Crystal & Space group & Functional & Remark & Energy of formation [eV per atom] \\
\hline
orthorhombic Al$_2$Cu$_2$IrRu & Fmm2, no. 42 & PET-OMat-S (machine-learned potential) & - & -0.1 \\
monoclinic Ni$_4$PtCo & Pm, no. 6 & HSE & doubtful: it includes the strain energy of another functional's geometry & -0.2 \\
orthorhombic W$_4$TaZrHf$_2$Si$_4$ & Amm2, no. 38 & PET-MAD-S 1.6 (machine-learned potential) & - & -0.4 \\
orthorhombic ZrMnCu$_2$S$_4$ & Fmm2, no. 42 & SevenNet-0+D3(BJ) (machine-learned potential) & - & -0.8 \\